Calculations on Mo1 Rh9 V2 (R3m) with r²SCAN yield a CIELAB lightness L* of 89, a colour parameter a* of -1, a CIELAB b* of -1 and a colour coordinate C* (CIELAB) of 1.
With r2SCAN+rVV10, we obtain for KPHSe3 (C2/m) a b-axis electron effective mass of 0.27 m0, an electron m* (∥ a) of 0.28 m0 and an effective electron mass along c* of 1.1 m0.